Computed values

An In atom (with a share of the trapped electrons; neighbours O at 2.11, 2.15 and 2.18 Å; nearest metal In at 2.84 Å; 1.31 Å from the defect) at an O vacancy (charge 0; the missing O was bonded to 3 In and 1 Zn; nearest metals In at 1.3 Å, In at 2.1 Å, Zn at 2.2 Å, In at 2.9 Å and Ga at 3.0 Å) in InGaZnO4 (amorphous) was studied in r²SCAN ΔSCF (remark: not checked against measurements; a learned potential made the glass), where its core-level In 3d binding-energy shift (relative to its element's mean in the defect-free film) equals 0.02 eV.

BeBr(g) + e⁻ → Be(g) + Br⁻(g) was studied in B2GP-PLYP-D3(BJ)//ωB97X-D3(BJ) (remark: not checked against measurements), where its thermochemical threshold energy at 0 K equals 0.01 eV.

a Si dangling bond (backed by three Si) near the interface of Al2O3 on Si(001) (0.6 Å into the Si from interface 2, the lower (001) face of Si against Al2O3) was studied in HSE06 (remark: one site in one model; this method failed its lab check), where its effective correlation energy U (charge 0) equals 0.74 eV.

the second transition state in the aqueous cleavage of the Si-O bond of SiF3-OAs(OH)2 (a cluster model of arsenic-doped oxide) by water (3 further explicit waters, in pure water, associative path; at this point: H transfer) was studied in ωB97M-V/SMD//B3LYP-D4, where its Si-O Wiberg bond order (bond to the leaving group) equals 0.71, its intrinsic atomic orbital charge on the central Si equals 2.01 e and its intrinsic atomic orbital charge on the leaving O equals -0.96 e.

Aluminum in an interstitial position (Al_i) in periclase (MgO) ([defect] = 1×10²⁰ cm⁻³, q = +3, ignoring scattering from mobile carriers) was studied in r²SCAN + T-matrix and Boltzmann transport (remark: this method missed its lab check on dopants that give free carriers; the defect's scattering is probably a little low), where its lattice thermal conductivity at 200 K equals 42.8 W/(m K), its lattice thermal conductivity at 400 K equals 25.4 W/(m K) and its lattice thermal conductivity at 600 K equals 18.0 W/(m K).

An O atom (bonded to 2 Si at 1.64 to 1.67 Å with an angle of 94°; 4.2 Å into the amorphous SiO2 from the electrode's outer plane) in a stack of TiN(001)/a-SiO2/TiN(001) stack with 1.7 extra O atoms per nm² was studied in r²SCAN ΔSCF (remark: atoms' shifts narrowly missed their lab check; one small model of the interface; the oxide's binding energies are probably too high), where its core-level O 1s binding energy (from the Fermi level, calibrated to one measured line) equals 532.52 eV.

Within HSE06, interstitial H in amorphous In-Ga oxide (In:Ga = 1:2) (180-atom sample no. 1, Fermi level at the conduction band minimum, against ½H2) (remark: a learned potential made the glass; the activation energy is too high, to judge by measurements) is found to have a lowest formation energy plus long-range migration barrier (charge +1) of 0.65 eV.

Na single atom + V_S(top) in free-standing GaS monolayer (at the top of the penetration barrier) was studied in r²SCAN+rVV10, where its height above the sheet's mid-plane equals -1.48 Å, its Bader charge of Na equals 0.82 e, its Hirshfeld moment of Na equals 0.03 μB, its net spin moment equals 1 μB, its shortest Na-S distance equals 2.42 Å and its shortest Na-Ga distance equals 2.52 Å.